Calculations on LiAlTe2 (space group R-3m) with GW (G₀W₀@PBE) yield a calculated band gap of 0.8 eV. Calculations on AlB3Sb4 (space group P-43m) with TPSS yield a calculated band gap of 0.0 eV.